compound	case	method	bond length Al-N (the shortest at the defect, 72-site cell, one k-point) [Å]
AlN	native aluminum interstitial (Al_i), q = 0, point group Cs	HSE06 at r²SCAN's lattice	1.852